According to DFT-PBEsol, the band of the Si-H stretch of SiH bonded to three Si (2 modes per cell) at the reacting site before the step Cl* + H* → HCl(g) (at two bonded surface atoms (Ge-Cl and Ge-H)) on (110)-oriented silicon with hydrogen surface termination outside the reaction site (1.3 nm² supercell) (remark: not checked against measurements; rough, from few k-points) has an infrared intensity (per cell, summed over both in-plane directions) of 46 km/mol.
According to r2SCAN+rVV10, the band of the bend of OH bonded to Si (mixed with the Si-O stretch of OH bonded to Si; motion of the slab's own bonds; the 2nd highest in wavenumber of 3 such; one mode per cell) at the reacting site before the step O-H* + SiMe3Cl → O-SiMe3* + HCl on OH-terminated amorphous SiO2 (4.1 OH nm⁻²) (1.5 nm² supercell) (remark: not checked against measurements; one small patch, and a learned potential made the glass) has an infrared intensity (per cell, field normal to the surface) of 0.0 km/mol.
According to DFT-PBEsol, the band of the antisymmetric N-H stretch of weakly hydrogen-bonded NH2 bonded to Si (2 modes per cell) at the reacting site before the step N-H* + SiMe2(NMe2)2 → N-SiMe(NMe2)2* + CH4 on β-Si3N4(0001) with 6.0 NH2 and 6.0 NH per nm² (1.5 nm² cell) (remark: not checked against measurements) has an infrared intensity (per cell, field normal to the surface) of 15 km/mol.
At the DFT-PBEsol level, the band of the N-H stretch of weakly hydrogen-bonded NH bonded to three Al (one mode per cell) at the reacting site after the step N-H* + SiMe3(NMe2) → N-SiMe3* + HNMe2 on (10-10) surface of AlN with one NH2 group bonded to each outermost aluminum and one hydrogen atom to each outermost nitrogen (0.9 nm² supercell) (remark: not checked against measurements; the product may have lower forms) shows an infrared intensity (per cell, field normal to the surface) of 16 km/mol.